Relaxed structures from a DFT study of aniline adsorbed on bare Au(111)

They can include metastable forms and reference structures, such as a clean host or a free molecule. Learned potentials proposed many of the starting structures, and made any amorphous part.

A slab (Au64C6H7N), relaxed in r2SCAN+rVV10 with the first 32 atoms held:
78
Lattice="11.5975 0 0 -5.7987 10.0437 0 0 0 28" pbc="T T F"
Au 0 1.674 5
Au 2.899 1.674 5
Au 5.799 1.674 5
Au 8.698 1.674 5
Au -1.45 4.185 5
Au 1.45 4.185 5
Au 4.349 4.185 5
Au 7.248 4.185 5
Au -2.899 6.696 5
Au 0 6.696 5
Au 2.899 6.696 5
Au 5.799 6.696 5
Au -4.349 9.207 5
Au -1.45 9.207 5
Au 1.45 9.207 5
Au 4.349 9.207 5
Au 1.45 0.837 7.367
Au 4.349 0.837 7.367
Au 7.248 0.837 7.367
Au 10.148 0.837 7.367
Au 0 3.348 7.367
Au 2.899 3.348 7.367
Au 5.799 3.348 7.367
Au 8.698 3.348 7.367
Au -1.45 5.859 7.367
Au 1.45 5.859 7.367
Au 4.349 5.859 7.367
Au 7.248 5.859 7.367
Au -2.899 8.37 7.367
Au 0 8.37 7.367
Au 2.899 8.37 7.367
Au 5.799 8.37 7.367
Au 2.841 0.036 9.712
Au 5.745 0.037 9.714
Au 8.642 0.029 9.712
Au 11.537 0.034 9.714
Au 1.393 2.542 9.713
Au 4.289 2.545 9.721
Au 7.19 2.544 9.719
Au 10.093 2.539 9.711
Au -0.056 5.062 9.732
Au 2.844 5.056 9.714
Au 5.737 5.057 9.717
Au 8.636 5.056 9.726
Au -1.5 7.566 9.733
Au 1.39 7.564 9.729
Au 4.287 7.57 9.71
Au 7.184 7.573 9.708
Au -0.08 1.718 12.111
Au 2.813 1.725 12.116
Au 5.71 1.726 12.112
Au 8.612 1.714 12.099
Au -1.535 4.207 12.068
Au 1.383 4.22 12.099
Au 4.26 4.232 12.118
Au 7.141 4.227 12.098
Au 2.838 6.742 12.112
Au -3.014 6.769 12.065
Au -0.052 6.762 12.106
Au 5.701 6.75 12.1
Au -4.44 9.272 12.106
Au -1.535 9.281 12.092
Au 1.377 9.273 12.105
Au 4.267 9.258 12.114
N -0.291 6.588 14.701
H 0.538 6.068 14.947
H -0.668 3.976 15.014
C -1.508 5.96 14.966
C -2.688 6.712 15.019
H -0.231 7.562 14.961
H -2.64 7.794 14.958
C -1.579 4.565 15.051
C 8.785 3.939 15.204
C 7.683 6.072 15.172
H 6.778 6.668 15.207
H 8.746 2.857 15.263
C 7.61 4.684 15.255
H 6.653 4.191 15.364

A slab (Au64C6H7N), relaxed in r2SCAN+rVV10 with the first 32 atoms held:
78
Lattice="11.5975 0 0 -5.7987 10.0437 0 0 0 28" pbc="T T F"
Au 0 1.674 5
Au 2.899 1.674 5
Au 5.799 1.674 5
Au 8.698 1.674 5
Au -1.45 4.185 5
Au 1.45 4.185 5
Au 4.349 4.185 5
Au 7.248 4.185 5
Au -2.899 6.696 5
Au 0 6.696 5
Au 2.899 6.696 5
Au 5.799 6.696 5
Au -4.349 9.207 5
Au -1.45 9.207 5
Au 1.45 9.207 5
Au 4.349 9.207 5
Au 1.45 0.837 7.367
Au 4.349 0.837 7.367
Au 7.248 0.837 7.367
Au 10.148 0.837 7.367
Au 0 3.348 7.367
Au 2.899 3.348 7.367
Au 5.799 3.348 7.367
Au 8.698 3.348 7.367
Au -1.45 5.859 7.367
Au 1.45 5.859 7.367
Au 4.349 5.859 7.367
Au 7.248 5.859 7.367
Au -2.899 8.37 7.367
Au 0 8.37 7.367
Au 2.899 8.37 7.367
Au 5.799 8.37 7.367
Au 2.839 0.037 9.709
Au 5.75 0.031 9.734
Au 8.642 0.03 9.728
Au 11.54 0.035 9.711
Au 1.393 2.542 9.714
Au 4.292 2.546 9.711
Au 7.196 2.546 9.715
Au 10.095 2.538 9.712
Au -0.052 5.047 9.71
Au 2.845 5.052 9.712
Au 5.741 5.055 9.721
Au 8.642 5.053 9.718
Au -1.508 7.563 9.726
Au 1.397 7.572 9.732
Au 4.298 7.567 9.713
Au 7.19 7.566 9.718
Au -0.077 1.722 12.113
Au 2.814 1.731 12.109
Au 5.715 1.744 12.094
Au 8.63 1.74 12.104
Au -1.531 4.222 12.096
Au 1.379 4.221 12.108
Au 4.268 4.232 12.116
Au 7.163 4.233 12.112
Au -3 6.733 12.099
Au -0.074 6.712 12.065
Au 2.842 6.73 12.096
Au 5.716 6.74 12.119
Au -4.441 9.257 12.104
Au -1.56 9.271 12.069
Au 1.402 9.274 12.105
Au 4.293 9.252 12.111
N 1.164 9.136 14.693
H 6.948 0.07 14.943
H 2.029 8.684 14.949
H 4.531 0.121 14.989
H 0.984 6.504 14.979
C 0.031 7.022 15.033
C -0.003 8.42 14.964
C -1.234 9.081 15.036
H -1.106 5.222 15.239
C -1.15 6.304 15.191
C -2.408 8.349 15.191
H -3.355 8.874 15.239
C -2.376 6.959 15.26
H -3.294 6.394 15.371

A slab (Au64C6H7N), relaxed in r2SCAN+rVV10 with the first 32 atoms held:
78
Lattice="11.5975 0 0 -5.7987 10.0437 0 0 0 28" pbc="T T F"
Au 0 1.674 5
Au 2.899 1.674 5
Au 5.799 1.674 5
Au 8.698 1.674 5
Au -1.45 4.185 5
Au 1.45 4.185 5
Au 4.349 4.185 5
Au 7.248 4.185 5
Au -2.899 6.696 5
Au 0 6.696 5
Au 2.899 6.696 5
Au 5.799 6.696 5
Au -4.349 9.207 5
Au -1.45 9.207 5
Au 1.45 9.207 5
Au 4.349 9.207 5
Au 1.45 0.837 7.367
Au 4.349 0.837 7.367
Au 7.248 0.837 7.367
Au 10.148 0.837 7.367
Au 0 3.348 7.367
Au 2.899 3.348 7.367
Au 5.799 3.348 7.367
Au 8.698 3.348 7.367
Au -1.45 5.859 7.367
Au 1.45 5.859 7.367
Au 4.349 5.859 7.367
Au 7.248 5.859 7.367
Au -2.899 8.37 7.367
Au 0 8.37 7.367
Au 2.899 8.37 7.367
Au 5.799 8.37 7.367
Au 2.843 0.035 9.717
Au 5.742 0.033 9.719
Au 8.645 0.034 9.712
Au 11.534 0.037 9.707
Au 1.391 2.544 9.713
Au 4.291 2.548 9.718
Au 7.192 2.543 9.716
Au 10.092 2.54 9.712
Au -0.054 5.056 9.721
Au 2.843 5.054 9.72
Au 5.738 5.054 9.718
Au 8.641 5.055 9.718
Au -1.504 7.564 9.745
Au 1.393 7.563 9.721
Au 4.291 7.567 9.713
Au 7.191 7.564 9.717
Au -0.088 1.727 12.116
Au 2.809 1.734 12.11
Au 5.716 1.732 12.103
Au 8.615 1.722 12.109
Au -1.531 4.216 12.086
Au 1.375 4.223 12.113
Au 4.264 4.234 12.115
Au 7.157 4.227 12.103
Au -3.006 6.732 12.091
Au -0.056 6.728 12.105
Au 2.829 6.741 12.113
Au 5.702 6.744 12.11
Au -4.463 9.272 12.068
Au -1.535 9.281 12.091
Au 1.382 9.261 12.087
Au 4.26 9.256 12.116
H -4.852 8.508 14.91
H -4.012 9.974 14.912
H -1.599 5.145 15.027
C -1.593 6.23 15.03
H 0.561 6.38 15.048
C -2.803 6.912 15.034
C -0.379 6.918 15.017
C -0.399 8.314 15.031
H 0.534 8.868 15.029
C -1.6 9.013 15.035
H 4.199 0.054 15.075
H 7.858 6.364 15.073
C -2.825 8.32 15.068
N -4.01 8.999 15.169

A slab (Au64C6H7N), relaxed in r2SCAN+rVV10 with the first 32 atoms held:
78
Lattice="11.5975 0 0 -5.7987 10.0437 0 0 0 28" pbc="T T F"
Au 0 1.674 5
Au 2.899 1.674 5
Au 5.799 1.674 5
Au 8.698 1.674 5
Au -1.45 4.185 5
Au 1.45 4.185 5
Au 4.349 4.185 5
Au 7.248 4.185 5
Au -2.899 6.696 5
Au 0 6.696 5
Au 2.899 6.696 5
Au 5.799 6.696 5
Au -4.349 9.207 5
Au -1.45 9.207 5
Au 1.45 9.207 5
Au 4.349 9.207 5
Au 1.45 0.837 7.367
Au 4.349 0.837 7.367
Au 7.248 0.837 7.367
Au 10.148 0.837 7.367
Au 0 3.348 7.367
Au 2.899 3.348 7.367
Au 5.799 3.348 7.367
Au 8.698 3.348 7.367
Au -1.45 5.859 7.367
Au 1.45 5.859 7.367
Au 4.349 5.859 7.367
Au 7.248 5.859 7.367
Au -2.899 8.37 7.367
Au 0 8.37 7.367
Au 2.899 8.37 7.367
Au 5.799 8.37 7.367
Au 2.841 0.03 9.711
Au 5.741 0.037 9.719
Au 8.644 0.031 9.712
Au 11.542 0.03 9.719
Au 1.392 2.541 9.716
Au 4.293 2.545 9.716
Au 7.19 2.546 9.718
Au 10.094 2.542 9.719
Au -0.058 5.064 9.742
Au 2.848 5.057 9.713
Au 5.742 5.059 9.714
Au 8.635 5.059 9.712
Au -1.504 7.568 9.728
Au 1.389 7.566 9.728
Au 4.297 7.569 9.711
Au 7.189 7.57 9.71
Au -0.081 1.703 12.1
Au 2.826 1.714 12.105
Au 5.715 1.729 12.116
Au 8.607 1.715 12.099
Au -1.567 4.225 12.068
Au 1.399 4.219 12.069
Au 4.279 4.233 12.111
Au 7.151 4.234 12.11
Au 2.837 6.748 12.092
Au 5.717 6.747 12.114
Au -3.005 6.754 12.097
Au -0.088 6.787 12.103
Au -4.431 9.254 12.117
Au -1.543 9.281 12.111
Au 1.376 9.277 12.103
Au 4.269 9.252 12.111
N -0.067 6.545 14.688
H 0.788 7.025 14.93
H -0.89 7.068 14.948
C 1.092 4.446 15.038
C -1.324 4.505 15.044
H 2.046 4.962 14.984
H -2.25 5.067 14.989
C -0.098 5.178 14.967
H 1.981 2.51 15.244
C -1.35 3.124 15.206
C 1.05 3.064 15.198
C -0.167 2.393 15.273
H 9.29 2.617 15.258
H -0.193 1.317 15.388

A slab (Au64C6H7N), relaxed in rev-vdW-DF2 with the first 32 atoms held:
78
Lattice="11.688 0 0 -5.844 10.1221 0 0 0 28.2184" pbc="T T F"
Au 0 1.687 5.039
Au 2.922 1.687 5.039
Au 5.844 1.687 5.039
Au 8.766 1.687 5.039
Au -1.461 4.218 5.039
Au 1.461 4.218 5.039
Au 4.383 4.218 5.039
Au 7.305 4.218 5.039
Au -2.922 6.748 5.039
Au 0 6.748 5.039
Au 2.922 6.748 5.039
Au 5.844 6.748 5.039
Au -4.383 9.279 5.039
Au -1.461 9.279 5.039
Au 1.461 9.279 5.039
Au 4.383 9.279 5.039
Au 1.461 0.844 7.425
Au 4.383 0.844 7.425
Au 7.304 0.844 7.425
Au 10.227 0.844 7.425
Au 0 3.374 7.425
Au 2.922 3.374 7.425
Au 5.844 3.374 7.425
Au 8.766 3.374 7.425
Au -1.461 5.905 7.425
Au 1.461 5.905 7.425
Au 4.383 5.905 7.425
Au 7.304 5.905 7.425
Au -2.922 8.435 7.425
Au 0 8.435 7.425
Au 2.922 8.435 7.425
Au 5.844 8.435 7.425
Au 2.863 0.04 9.784
Au 5.797 0.033 9.811
Au 8.709 0.032 9.806
Au 11.632 0.038 9.787
Au 1.405 2.565 9.791
Au 4.327 2.567 9.786
Au 7.255 2.568 9.79
Au 10.176 2.562 9.788
Au -0.051 5.091 9.786
Au 2.868 5.094 9.788
Au 5.788 5.096 9.796
Au 8.711 5.095 9.794
Au -1.518 7.625 9.798
Au 1.408 7.635 9.81
Au 4.332 7.628 9.789
Au 7.248 7.627 9.793
Au -0.074 1.74 12.206
Au 2.839 1.748 12.199
Au 5.763 1.764 12.182
Au 8.701 1.76 12.195
Au -1.539 4.263 12.193
Au 1.389 4.262 12.201
Au 4.304 4.269 12.208
Au 7.224 4.273 12.205
Au -3.016 6.792 12.193
Au -0.078 6.774 12.164
Au 2.864 6.785 12.187
Au 5.766 6.796 12.21
Au -4.47 9.332 12.196
Au -1.569 9.344 12.162
Au 1.415 9.349 12.205
Au 4.332 9.327 12.201
N 1.206 9.261 14.785
H 7.059 0.131 15.019
H 2.076 8.8 15.046
H 4.632 0.225 15.107
H 0.988 6.629 15.149
C 0.027 8.569 15.104
C 0.04 7.169 15.211
C -1.195 9.257 15.184
C -1.154 6.474 15.414
C -2.382 8.548 15.386
H -3.325 9.096 15.441
H -1.13 5.385 15.491
C -2.371 7.156 15.493
H -3.302 6.607 15.639

A slab (Au64C6H7N), relaxed in vdW-DF2 with the first 32 atoms held:
78
Lattice="12.3119 0 0 -6.1559 10.6624 0 0 0 29.7248" pbc="T T F"
Au 0 1.777 5.308
Au 3.078 1.777 5.308
Au 6.156 1.777 5.308
Au 9.234 1.777 5.308
Au -1.539 4.443 5.308
Au 1.539 4.443 5.308
Au 4.617 4.443 5.308
Au 7.694 4.443 5.308
Au -3.078 7.109 5.308
Au 0 7.109 5.308
Au 3.078 7.109 5.308
Au 6.156 7.109 5.308
Au -4.617 9.774 5.308
Au -1.539 9.774 5.308
Au 1.539 9.774 5.308
Au 4.617 9.774 5.308
Au 1.539 0.889 7.821
Au 4.617 0.889 7.821
Au 7.694 0.889 7.821
Au 10.773 0.889 7.821
Au 0 3.554 7.821
Au 3.078 3.554 7.821
Au 6.156 3.554 7.821
Au 9.234 3.554 7.821
Au -1.539 6.22 7.821
Au 1.539 6.22 7.821
Au 4.617 6.22 7.821
Au 7.694 6.22 7.821
Au -3.078 8.886 7.821
Au 0 8.886 7.821
Au 3.078 8.886 7.821
Au 6.156 8.886 7.821
Au 2.994 0.048 10.291
Au 6.105 0.034 10.337
Au 9.173 0.03 10.336
Au 12.241 0.034 10.309
Au 1.474 2.695 10.316
Au 4.548 2.703 10.302
Au 7.636 2.704 10.31
Au 10.714 2.685 10.31
Au -0.054 5.341 10.296
Au 3.019 5.36 10.305
Au 6.087 5.365 10.319
Au 9.167 5.356 10.313
Au -1.609 8.025 10.309
Au 1.484 8.04 10.335
Au 4.56 8.029 10.307
Au 7.619 8.032 10.31
Au 6.044 1.862 12.844
Au -3.209 7.146 12.844
Au -0.102 7.104 12.778
Au -1.699 9.843 12.779
Au -0.091 1.825 12.898
Au 2.97 1.84 12.892
Au 9.153 1.86 12.871
Au -1.637 4.476 12.86
Au 1.457 4.475 12.887
Au 4.516 4.491 12.898
Au 7.585 4.5 12.879
Au 3.011 7.132 12.862
Au 6.056 7.152 12.902
Au -4.736 9.828 12.889
Au 4.56 9.813 12.891
Au 1.494 9.852 12.85
N 1.165 9.688 15.631
H 7.328 0.008 15.877
H 2.032 9.232 15.89
H 4.889 0.087 15.989
H 0.943 7.048 15.998
C -0.017 8.985 15.969
C 0.003 7.582 16.085
C -1.243 9.669 16.078
C -1.185 6.881 16.318
C -2.424 8.956 16.311
H -1.155 5.801 16.399
C -2.405 7.561 16.426
H -3.361 9.495 16.386
H -3.323 7.013 16.595
